r²SCAN on HSE06 geometries predicts that a N–H defect pair (N_O–H_i) in alpha-quartz SiO2 in P3221, No. 154 (charge -1, spin 1/2, about C1 symmetry, nucleus: O with 2 Si at 1.60 to 1.62 Å, 3.63 Å from the atom with the most spin) (remark: this charge is never the stable one; in a test radical the isotropic part was over 25% off the all-electron value) has a ¹⁷O A_iso of -15.6 MHz and an anisotropic ¹⁷O hyperfine coupling constant b (A∥ = a + 2b) of -0.44 MHz.

HSE06 on r²SCAN geometries gives an O atom (bonded to 1 In and 2 Ga at 1.81 to 2.06 Å) in a-InGaZnO4 (non-defective cell, melt-quench realization 4) (remark: such values missed their lab check; a learned potential made the glass) a ¹⁷O C_Q of 5.43 MHz.

RPBE//rev-vdW-DF2 predicts that conversion of the ring species cyclo[CH(O)CH2CH2CHCHCH]* to cyclo[CCH(O)CH2CH2CHCH]* with release of H* onto Ru(10-11) (remark: not checked against measurements) has a ΔE of reaction with adsorbates at infinite separation of -0.07 eV.